Simulation summary

[PBEsol] Hf5GeN8 (space group R-3m, #166): harmonic average of the effective mass of holes over crystal directions = 0.604 m_e, G_H = 80.95 GPa, aggregate Young's modulus Y (VRH) = 215.8 GPa, highest Γ-point phonon frequency of the simulation cell = 819.4 cm⁻¹, formation energy referenced to the Fd-3m phases of Ge3N4 and Hf3N4 = 105.6 meV/atom, isotropic Poisson ratio (VRH) = 0.333
[PBEsol] BaSrCdAs2 (space group Cmc21, #36): harmonic average of the effective mass of holes over crystal directions = 0.234 m_e, G_H = 25.36 GPa, aggregate Young's modulus Y (VRH) = 63.24 GPa, isotropic Poisson ratio (VRH) = 0.247, speed of sound (longitudinal, polycrystalline) = 3.704 km s⁻¹
[mBEEF] Zn2GeSiAs4 (space group I-4): harmonic average of the effective mass of holes over crystal directions = 0.176 m_e
[r²SCAN] CsLi2P (space group Pmmn, #59) (remark: doubtful): harmonic average of the effective mass of holes over crystal directions = 0.568 m_e
[LDA] scandium orthovanadate (space group Cmcm, #63): harmonic average of the effective mass of holes over crystal directions = 1.904 m_e
[PBEsol] KRbCa2AsSb (space group P4mm, #99) (remark: doubtful): harmonic average of the effective mass of holes over crystal directions = 1.235 m_e
[r²SCAN] K5H4F (space group R-3m, #166): harmonic average of the effective mass of holes over crystal directions = 2.395 m_e
[r²SCAN] PbV2O6 (space group P-31m): harmonic average of the effective mass of holes over crystal directions = 0.608 m_e
[PBEsol] Li2BeSnSe4 (space group I-4, #82): harmonic average of the effective mass of holes over crystal directions = 0.507 m_e, G_H = 17.36 GPa, aggregate Young's modulus Y (VRH) = 45.26 GPa, elastic constant C11 = 54.28 GPa, elastic constant C12 = 25.30 GPa
[WC] Cs2RbKF4 (space group P2/m, #10) (remark: doubtful): harmonic average of the effective mass of holes over crystal directions = 2.690 m_e
[PBEsol] CuInGeTe3Se (space group P1, #1): harmonic average of the effective mass of holes over crystal directions = 0.210 m_e
[rMS-RPBEl] Au2Al2Se3S (space group P1): harmonic average of the effective mass of holes over crystal directions = 0.440 m_e, formation energy referenced to the C2/c phases of AuAlS2 and AuAlSe2 = 8.481 meV/atom
[EV93] Sb4SSe3Te2 (space group R3m, #160): harmonic average of the effective mass of holes over crystal directions = 0.537 m_e
[r²SCAN] CdAlAsTe (space group R3m, #160): harmonic average of the effective mass of holes over crystal directions = 0.231 m_e, G_H = 25.75 GPa, aggregate Young's modulus Y (VRH) = 66.76 GPa, elastic constant C11 = 90.24 GPa, elastic constant C12 = 33.56 GPa
[TASK] KNaLi2Se2 (space group P4mm, #99) (remark: doubtful): harmonic average of the effective mass of holes over crystal directions = 1.057 m_e
[PBEsol] Sr2AuO2F (space group R-3m, #166) (remark: doubtful): harmonic average of the effective mass of holes over crystal directions = 5.209 m_e
[r²SCAN] ZnSbO2I (space group P21/m, #11) (remark: doubtful: it relaxed to a cell whose proportions differ from the given one's by over 8%): harmonic average of the effective mass of holes over crystal directions = 0.926 m_e, G_H = 14.13 GPa, aggregate Young's modulus Y (VRH) = 35.70 GPa, isotropic Poisson ratio (VRH) = 0.264, speed of sound (longitudinal, polycrystalline) = 2.894 km s⁻¹
[r²SCAN] Sr2PtSe (space group R-3m, #166): harmonic average of the effective mass of holes over crystal directions = 0.353 m_e
[GAM] Ba2Sr2P2O (space group I4/mmm): harmonic average of the effective mass of holes over crystal directions = 0.357 m_e, G_H = 28.31 GPa, aggregate Young's modulus Y (VRH) = 69.85 GPa, elastic constant C11 = 93.44 GPa, elastic constant C12 = 20.53 GPa
[LDA] Cs2NaAlBrF5 (space group I4mm, #107): harmonic average of the effective mass of holes over crystal directions = 0.831 m_e
[TASK] Rb2MgZnSTe2 (space group Cm): harmonic average of the effective mass of holes over crystal directions = 0.744 m_e
[PBEsol] NaMg2InSe4 (space group I-42m, #121): harmonic average of the effective mass of holes over crystal directions = 0.696 m_e, G_H = 10.58 GPa, aggregate Young's modulus Y (VRH) = 29.09 GPa, elastic constant C11 = 52.49 GPa, elastic constant C12 = 33.75 GPa, elastic constant C13 = 35.52 GPa
[AM05] In2BP3 (space group I-4m2): harmonic average of the effective mass of holes over crystal directions = 0.171 m_e
[PBEsol] SrGeNb2O8 (space group C2/m, #12): harmonic average of the effective mass of holes over crystal directions = 1.530 m_e, G_H = 29.13 GPa, aggregate Young's modulus Y (VRH) = 73.09 GPa, isotropic Poisson ratio (VRH) = 0.255, speed of sound (longitudinal, polycrystalline) = 4.498 km s⁻¹
[rev-vdW-DF2] ZrSn2Se6 (space group P-3m1) (remark: doubtful: the gap is so narrow that the bands may be inverted): harmonic average of the effective mass of holes over crystal directions = 0.510 m_e
[LMBJ] RbKNa2SeS (space group Imm2) (remark: doubtful): harmonic average of the effective mass of holes over crystal directions = 2.030 m_e
[r2SCAN+D3(BJ)] TlIn3H4Se4 (space group P1): harmonic average of the effective mass of holes over crystal directions = 2.164 m_e
[vdW-DF] Cs2Ca2AsP (space group P4mm, #99) (remark: doubtful): harmonic average of the effective mass of holes over crystal directions = 1.398 m_e
[r²SCAN] Na2OsZnC6N6 (space group Fm-3m, #225): harmonic average of the effective mass of holes over crystal directions = 1.549 m_e, median of the energy distribution of optical transitions = 7.869 eV
[PBEsol] Ga3Al2N4P (space group Cm, #8): harmonic average of the effective mass of holes over crystal directions = 0.380 m_e
[r2SCAN+rVV10] AgCuCdGeSe2S2 (space group C2, #5): harmonic average of the effective mass of holes over crystal directions = 0.243 m_e, formation energy referenced to the I-4 phases of AgCuCdGeSe4 and AgCuCdGeS4 = 4.763 meV/atom
[r²SCAN] SrCa3Cl4Br4 (space group Cm, #8) (remark: doubtful): harmonic average of the effective mass of holes over crystal directions = 1.663 m_e